Calculated properties

| crystal | space group | case | functional | lowest optical phonon at the zone centre (negative if imaginary) [cm⁻¹] |
|---|---|---|---|---|
| Na$_{3}$Sr$_{3}$AsSb$_{2}$ | P-62m | at 1.5 GPa | PBEsol | 88.53 |
| Cs2ZnSiTe4 | I-42m | - | HSE06 | 31.60 |
| GaAl$_{3}$As$_{2}$Sb$_{2}$ | P-4m2 | - | PET-MAD-S 1.6 (machine-learned potential) | 60.04 |
| Cu2ZnSnS4 | P-42m | -2.4% biaxial strain in the (001) plane | r²SCAN | 67.35 |